Simulation summary

| Compound | System | Method | Remark | C_Q(¹⁷O) [MHz] | Asymmetry η$_Q$ of the quadrupole coupling tensor |
|---|---|---|---|---|---|
| amorphous InGaZnO4 of low density (5.53 g/cm³) | O atom (bonded to 3 In and 1 Ga; 3.37 Å from the defect) at an O vacancy (charge 0; the missing O was bonded to 3 In and 1 Ga; nearest metals In at 1.5 Å, Ga at 1.8 Å, In at 2.6 Å, In at 2.7 Å and Ga at 3.2 Å) | DFT-r2SCAN | such values missed their lab check; a learned potential made the glass; includes a lasting rearrangement of the glass | -2.23 | 0.36 |